According to r2SCAN, Li$_{2}$Te (P4/nmm) (carriers: electrons, per-atom: 0.1) has an ω$_{log}$ (r2SCAN, electron doping of 0.1 e/atom) of 11.7 meV.